Within rVV10, the point defect V_{O}^0 (site 1 of 6) in MoWO6 (Pm, #6) (32-atom simulation cell) is found to have a calculated gap between filled and empty levels of 0.000 eV.